Crystal  Symmetry  Functional  Result
LiSbF6  Fm-3m  r²SCAN+rVV10  bulk modulus B 39 GPa
YSBr  Pmmn  r²SCAN+rVV10  E_exf per unit area 12.9 meV Å⁻²